Simulation summary

DFT (PBE) run on B2 sodium iodide finished: density = 3.711 g/cm³, mean distance to the nearest neighbour = 3.519 Å, lattice constant a = 4.063 Å, mean distance from the I site to its 8 nearest neighbours = 3.519 Å [experimental value: NaI (Fm-3m): density 3.67 g/cm³ (undoped)]
DFT (PBEsol) run on LiCdBi (F-43m, No. 216) finished: density = 6.964 g/cm³, mean distance to the nearest neighbour = 2.940 Å, lattice constant a = 6.791 Å, mean distance from the Cd site to its 4 nearest neighbours = 2.940 Å
DFT (PBE) run on ordered Sn0.5Si0.5O2 (I41/a, No. 88) finished: density = 5.755 g/cm³, mean distance to the nearest neighbour = 1.742 Å, lattice constant a = 4.710 Å, lattice constant c = 10.97 Å, mean distance from the Sn site to its 8 nearest neighbours = 2.234 Å
DFT (LDA) run on Ag5Al3 (C2, No. 5) finished: density = 8.251 g/cm³, mean distance to the nearest neighbour = 2.724 Å, lattice constant a = 5.569 Å, lattice constant b = 8.067 Å, lattice constant c = 6.201 Å, β of the conventional cell = 116.3 °